DFT results

At the PBEsol0 level, triclinic Al₃GaGe₄O₁₄ (P1, no. 1) (remark: doubtful: it includes the strain energy of another functional's geometry) shows an energy relative to the composition-weighted average of Al₂Ge₂O₇ and Ga₂Ge₂O₇ in their C2/c forms of 1.313 meV atom⁻¹. According to TPSS, triclinic AlGa₃Ge₄O₁₄ (P1, no. 1) (remark: doubtful: it includes the strain energy of another functional's geometry) has an energy relative to the composition-weighted average of Al₂Ge₂O₇ and Ga₂Ge₂O₇ in their C2/c forms of 1.045 meV atom⁻¹.